TiMnTe8 in P422; HSE06 hybrid DFT (remark: doubtful: it relaxed to a cell whose proportions differ from the given one's by over 8%); calculated energy gap: 0.00 eV
Cs3Ag2Cl3Br2 in I4/mmm, (100) surface, 7.7 Å film; HSE06 hybrid DFT; calculated energy gap: 3.51 eV
ordered Sn0.75Ge0.25O2 in Immm, No. 71, (001) face, 10.0 Å thick film; r2SCAN meta-GGA; calculated energy gap: 1.41 eV
HfAgZn in P-6m2, No. 187, (11-20) face, 11.3 Å thick film; DFT-LDA; calculated energy gap: 0.00 eV